{"formula": "Zr2SrCaO6", "sg": "P4/mmm", "xc": "MACE-MPA-0 (machine-learned potential)", "elastic constant C11 [GPa]": 319.0, "elastic constant C12 [GPa]": 80.89, "elastic constant C13 [GPa]": 77.75, "elastic constant C33 [GPa]": 321.9, "elastic constant C44 [GPa]": -5.98}
{"formula": "GaBAsSb", "sg": "R3m", "xc": "PET-MAD-S 1.6 (machine-learned potential)", "remark": "doubtful: it relaxed to a cell whose proportions differ from the given one's by over 8%", "elastic constant C11 [GPa]": 139.1, "elastic constant C12 [GPa]": 56.93, "elastic constant C13 [GPa]": 9.44, "elastic constant C33 [GPa]": 35.13, "elastic constant C44 [GPa]": -8.99}